Simulation summary

| Crystal | Space group | Functional | Result |
|---|---|---|---|
| monoclinic InF2 | C2/c, #15 | r²SCAN | electron effective mass for density of states calculations 0.54 mₑ; effective conduction band density of states (300 K) 9.9e+18 per cm³; CB1–CB2 separation 2.23 eV; effective mass of holes 1.2 mₑ; effective hole mass for density of states calculations 1.8 mₑ; effective density of states in the valence band at 300 K 5.8e+19 per cm³ |
| monoclinic C7H4N3OTl | P2_1/c, #14 | r2SCAN+rVV10 | electron effective mass for density of states calculations 4.9 mₑ; effective conduction band density of states (300 K) 2.7e+20 per cm³; CB1–CB2 separation 0.00 eV; effective mass of holes 4.8 mₑ; effective hole mass for density of states calculations 5.8 mₑ; effective density of states in the valence band at 300 K 3.5e+20 per cm³ |
| CuAlIBr3 | P1 | r2SCAN+rVV10 | electron effective mass for density of states calculations 0.35 mₑ; effective conduction band density of states (300 K) 5.2e+18 per cm³; CB1–CB2 separation 0.93 eV; effective mass of holes 5.7 mₑ; effective hole mass for density of states calculations 10 mₑ; effective density of states in the valence band at 300 K 8.4e+20 per cm³ |
| triclinic C11H11NO4 | P-1, #2 | r2SCAN+rVV10 | electron effective mass for density of states calculations 15 mₑ; effective conduction band density of states (300 K) 1.4e+21 per cm³; CB1–CB2 separation 0.01 eV; effective mass of holes 7.7 mₑ; effective hole mass for density of states calculations 9.3 mₑ; effective density of states in the valence band at 300 K 7.2e+20 per cm³ |
| monoclinic Na3Ca2TaO6 | C2/m, #12 | r²SCAN | electron effective mass for density of states calculations 1.3 mₑ; effective conduction band density of states (300 K) 3.6e+19 per cm³; CB1–CB2 separation 0.46 eV; effective mass of holes 4.4 mₑ; effective hole mass for density of states calculations 13 mₑ; effective density of states in the valence band at 300 K 1.1e+21 per cm³ |
| triclinic Ca3Fe7Si6O24 | P1, #1 | r2SCAN+U | electron effective mass for density of states calculations 7.1 mₑ; effective conduction band density of states (300 K) 4.8e+20 per cm³; energy offset of the next same-spin conduction band 0.01 eV; opposite-spin CB edge relative to the overall CB minimum 0.03 eV; effective mass of holes 35 mₑ; effective hole mass for density of states calculations 10 mₑ |
| monoclinic C2H6S2 | P2_1/c, #14 | r2SCAN+rVV10 | electron effective mass for density of states calculations 2.3 mₑ; effective conduction band density of states (300 K) 8.5e+19 per cm³; CB1–CB2 separation 0.08 eV; effective mass of holes 4.6 mₑ; effective hole mass for density of states calculations 12 mₑ; effective density of states in the valence band at 300 K 9.9e+20 per cm³ |
| rhombohedral TlAg6F12 | R-3, #148 | r²SCAN | electron effective mass for density of states calculations 9.1 mₑ; effective conduction band density of states (300 K) 6.9e+20 per cm³; energy offset of the next same-spin conduction band 0.00 eV; opposite-spin CB edge relative to the overall CB minimum 1.32 eV; effective mass of holes 7.9 mₑ; effective hole mass for density of states calculations 11 mₑ |